Simulation summary

crystal; symmetry; case; theory; WF [eV]
TaWMo2P4; #156; (11-20) facet, 6.4 Å film; DFT (r2SCAN); 4.5
La2RhAl4Ge2; #139; (100) facet, 8.5 Å film; N12; 3.3